| Crystal | Symmetry | Theory | Result |
|---|---|---|---|
| KPH4 | Cmcm | DFT-r2SCAN | mean atomic volume 17.0 Å^3/atom |
| rhombohedral Y₃Ca₅Se₈ | R-3m, No. 166 | r2SCAN+rVV10 | wavelength of the dip in R(λ) 640 nm; reflectance R(λ_dip) 4 % |
| Sr5Cr2N6 | C2/c | DFT-r2SCAN | shear modulus G 40.1 GPa; Young's modulus 104 GPa; Poisson ratio 0.30; density ρ 4.70 g cm⁻³; bulk modulus under hydrostatic loading 84.6 GPa; universal anisotropy 0.55 |
| trigonal Ca₂H₃Cl | P-3m1, No. 164 | DFT-r2SCAN | hole effective mass in the ab plane 0.20 m_0; effective mass of holes in the c direction 1.9 m_0 |